Simulation summary

According to r2SCAN, 6H-strontium manganite (space group P6$_{3}$/mmc, No. 194) has a density of 5.59 g/cm³, an energy above competing phases of 6 meV/atom and a cohesive energy of 5.33 eV/atom.

According to HSE06, Lu$_{2}$MgTe$_{4}$ (space group Fd-3m, No. 227) has a calculated least direct gap of 1.39 eV and a calculated band gap with spin-orbit coupling of 1.06 eV.

According to Boltzmann equation in r2SCAN, SrCa$_{2}$O$_{3}$ (space group P-3m1, No. 164) (temperature: 500) has a mean lattice thermal conductivity at 500 K by the Boltzmann equation in r2SCAN of 5.21 W/(m K), a lattice thermal conductivity in its worst direction at 500 K by the Boltzmann equation in r2SCAN of 4.76 W/(m K), a ratio of the best direction's lattice thermal conductivity to the worst's at 500 K by the Boltzmann equation in r2SCAN of 1.14, a mean width of the phonons, as a share of their frequency, at 500 K by the Boltzmann equation in r2SCAN of 4.17 % and a share of the lattice thermal conductivity that is tunnelling between modes at 500 K by the Boltzmann equation in r2SCAN of 6.45 %.

According to r2SCAN+rVV10, Hf4CN (space group Cmmm) has a formation energy of -1.07 eV/atom.

At the r2SCAN level, Heusler Ni2HfAl (space group Fm-3m) shows a root-mean-square Fermi velocity of 4.25 10⁵ m/s, a plasma frequency along a of 4.79 eV, a plasma frequency along b of 4.79 eV and a plasma frequency along c of 4.79 eV.

At the Boltzmann equation in r2SCAN+U level, Dy$_{3}$CrO$_{6}$ (space group R-3, No. 148) shows a share of the lattice thermal conductivity that is tunnelling between modes at 300 K by the Boltzmann equation in r2SCAN+U of 2.40 % and a mean width of the phonons, as a share of their frequency, at 300 K by the Boltzmann equation in r2SCAN+U of 1.24 %.

At the r2SCAN+rVV10 level, α-PdBi$_{2}$ shows a plasma frequency along a of 4.28 eV, a plasma frequency along b of 5.22 eV, a plasma frequency along c of 5.16 eV and a highest plasma frequency of any direction of 5.22 eV.

According to r2SCAN, cubic perovskite BaMoO$_{3}$ (space group Pm-3m, No. 221) has a ratio of the second-greatest to the greatest of the three principal plasma energies of 0.37, a share of sunlight that a flat surface absorbs of 51 %, a transmittance of daylight through a film 10 nm thick of 75 %, a plasmonic quality −ε1/ε2 at 633 nm of 1.05, a reflectance at 633 nm of 61 % and a redness a* less yellowness b* of -74.5.